Computed values

According to DFT (PBEsol), In3Ga2P3As2 in R3m, No. 160 has a shear modulus (Hill average) of 34.26 GPa, a Young's modulus (Hill average) of 87.68 GPa, an elastic constant C11 of 116.6 GPa, an elastic constant C12 of 42.96 GPa, an elastic constant C13 of 36.50 GPa and an elastic constant C33 of 132.1 GPa.